With r2SCAN, we obtain for trigonal In₆NP₃Sb₂ in P3m1 ([1-100] axis strained uniaxially by -2.4%) a volume of 26.6 Å³/atom.